Computed values

formula	symmetry	theory	result
Ra2PdAu(210) slab	#225	r2SCAN	work function 2.10 eV
BP containing 10^19 Be atoms/cm³, grown at 1100 °C and anion richness 0.5 (0 = anion-poor, 1 = anion-rich)	-	VASP (PBEsol)	log10 of the holes per cm³ 18.87; acceptor level 0.0710 eV; log10 of the compensating charge per cm³ 13.06; supersaturation -0.233 eV
Mn2FeTaO6	#146	r2SCAN+U	net moment 0.00 μB per atom
BaLa2Au3Ge3	P-6m2	PBE	density 8.78 g/cm³; energy above competing phases -7 meV/atom; cohesive energy 4.23 eV/atom; states at Fermi level 0.41 per eV per atom